Simulation summary

intermetallic Mg2In7 (space group No. 162), (0001) facet, 21.9 Å film by HISS (remark: doubtful: it includes the strain energy of another functional's geometry) => specific surface energy 0.6 J/m2
B2NP (space group No. 160), (11-20) facet, 7.3 Å film by PET-MAD-S 1.6 (machine-learned potential) => specific surface energy 0.5 J/m2
tin manganese telluride (Sn2MnTe4) (space group No. 12), (100) facet, 20.3 Å film by DFT-HSE06 (remark: doubtful: it includes the strain energy of another functional's geometry) => specific surface energy 0.3 J/m2
magnesium yttrium cobalt oxide (MgY2CoO6) (space group No. 148), (11-20) facet, 10.8 Å film by r²SCAN+rVV10 (remark: doubtful: it includes the strain energy of another functional's geometry) => specific surface energy 1.4 J/m2
Zr5C4N (space group No. 71), (010) facet, 9.3 Å film by r²SCAN+SOC (remark: doubtful: it includes the strain energy of another functional's geometry) => specific surface energy 1.7 J/m2
Ba3Ti2O6 (space group I4/mmm), (101) surface, 7.8 Å film by DFT-r2SCAN => specific surface energy 0.9 J/m2
Au3Cu7 (space group C2/m), (100) surface, 13.3 Å film by DFT-HSE06 (remark: doubtful: it includes the strain energy of another functional's geometry) => specific surface energy 1.2 J/m2
intermetallic W2Pt3Pd (space group No. 25), (110) facet, 9.0 Å film by PET-OMAD-S (machine-learned potential) => specific surface energy 2.2 J/m2
zirconium titanium silicide (ZrTiSi) (space group No. 129), (100) facet, 7.5 Å film by DFT-r2SCAN => specific surface energy 2.3 J/m2
tantalum vanadium carbide (Ta2VC2) (space group No. 166), (11-20) facet, 4.6 Å film by DFT-r2SCAN => specific surface energy 3.5 J/m2
Hf2NiSi2 (space group C2/m), (010) surface, 7.7 Å film by vdW-DF3-opt2 (remark: doubtful: it includes the strain energy of another functional's geometry) => specific surface energy 2.6 J/m2
LaCaPTe (space group No. 160), (11-20) facet, 6.5 Å film by DFT-r2SCAN => specific surface energy 1.0 J/m2